Computed values

clean (001)-oriented monoclinic HfO₂ surface, C atom (in C4H13N2Si; bonded to 3 H and N; one of 4 alike) of reacted SiH(NMe2)3 (split into C4H13N2Si (on Hf and O) and C2H6N (on Hf)), surface coverage 0.95 nm⁻² by r2SCAN+rVV10 (remark: the surface is metastable, as it has a lower form; other products may be lower) -> shortest C–H bond length 1.09 angstrom, distance from C to its farthest bonded H neighbor 1.10 angstrom, C–N bond length 1.45 angstrom, z − z(top heavy atom of the adsorbate-free surface) 3.3 angstrom
amorphous GeSe, one H2O molecule, at one cell's bottleneck, centred 1.98 Å from the nearest atom of the undisturbed glass, closest contact H to Se 2.06 Å by transition-state theory on r2SCAN+rVV10 (remark: not checked against measurements; a learned potential made the glass; a lower path may be missing; uncertain by an order of magnitude or more; a real film may be far more permeable) -> log10 permeability coefficient (mol m⁻¹ s⁻¹ Pa⁻¹) for that cell at 200 °C, dilute gas -22.5, log10 permeability coefficient (mol m⁻¹ s⁻¹ Pa⁻¹) for that cell at 400 °C, dilute gas -20.4
germanium (Ge), Sb–vacancy pair (E center), at the measured lattice, charge 0, spin 1/2, about Cs symmetry, nucleus: Ge with 3 Ge at 2.47 to 2.57 Å, 3.64 Å from the atom with the most spin, mean of 2 alike by DD-PBE0 on HSE06 geometries (remark: the isotropic part lacks core polarization) -> a_iso(⁷³Ge) -15.0 MHz, b(⁷³Ge) (hyperfine tensor with A∥ = a + 2b) -0.60 MHz
amorphous indium-gallium oxide (2:1 In:Ga), Ga atom (bonded to 4 O; 2.93 Å from the defect) at an O vacancy holding two H (charge 0; as two H on metals; the missing O was bonded to 4 In; nearest metals In at 2.2 Å, In at 2.2 Å, In at 2.3 Å, In at 2.4 Å and Ga at 3.7 Å) by r²SCAN (remark: not checked against measurements; a learned potential made the glass; with the core hole its sign may differ) -> Ga 1s XPS binding energy shift (initial-state approximation) referenced to the mean of all Ga sites in the defect-free film 0.23 eV, ΔEB(Ga 1s, initial state) with respect to the same site in the defect-free cell 0.01 eV
α-cristobalite SiO2(101) with 4.9 single silanols per nm², band of the umbrella of CH3 bonded to C (mixed with the wag of CH2 bonded to C and N; 3 modes per cell) at the reacting site after the step O-SiMe3* + SiH2(NEt2)2 → O-SiH2(NEt2)* + SiMe3(NEt2) (earlier: SiMe3(NMe2) binds at O-H and loses NMe2 as HNMe2), 1.6 nm² cell by GGA-PBEsol (remark: such values missed their lab check in r2SCAN+rVV10; the product may have lower forms) -> intensity-weighted mean harmonic frequency 1349 1/cm
aluminum nitride (AlN), complex of a native N interstitial and Y substituting for Al, charge +2, spin 1/2, about C1 symmetry, nucleus: Al with 4 N at 1.83 to 2.00 Å, 2.49 Å from the atom with the most spin by HSE -> ²⁷Al quadrupolar coupling constant 22.6 MHz, EFG asymmetry (Vxx − Vyy)/Vzz 0.08, N↑ − N↓ in the atom's Voronoi cell 0.018 electrons, s-projected spin magnetization within the atom's PAW sphere 0.002 electrons, site-projected net spin of p character (PAW sphere) 0.007 electrons, Nd↑ − Nd↓ in the atom's PAW sphere 0.005 electrons
hydrolytic cleavage of the germanium–silicon bond of the SiGe model compound GeH(SiH₃)₂-SiH₃ by H₃O⁺ in aqueous acid, direct mechanism with no adduct intermediate, 3 additional explicit waters, etchant concentration 1 mol/L by PBE0-D3(BJ)/SMD//B3LYP-D4 (remark: this method missed its lab check) -> complexation free energy at 25 °C (reactant complex minus separated reactants) 33.6 kJ mol⁻¹, Gibbs free energy of the transition state (Ge–O formation, Ge–Si cleavage, 2 H transfers) relative to the separated reactants at 25 °C 203.9 kJ mol⁻¹, Gibbs energy ΔG of the post-reactive complex relative to the reactants at infinite separation (25 °C) 60.8 kJ mol⁻¹
C-type yttria, complex of an Y vacancy defect and N substituting for O, charge state +2, C1 symmetry by HSE06 at r2SCAN's lattice -> mean N–O distance (defect N to 2 O neighbours) 1.248 angstrom